Calculated properties

According to PBEsol, at 300 K with vibrations, intermetallic Ti15Mn8Co8Ga (F-43m) has a finite-temperature volume V at 300 K (DFT-PBEsol, vibrations included) of 12.60 Å^3/atom.